ordered In0.8Al0.2Sb0.2As0.8 in P1 | PBE+SOC (remark: doubtful: it includes the strain energy of another functional's geometry) | mixing energy relative to In4AlSb5 and In4AlAs5 in the I-4 structure 9.006 meV atom⁻¹
ordered In0.8Al0.2Sb0.4As0.6 in C2 | r2SCAN (remark: doubtful: it includes the strain energy of another functional's geometry) | mixing energy relative to In4AlSb5 and In4AlAs5 in the I-4 structure 15.72 meV atom⁻¹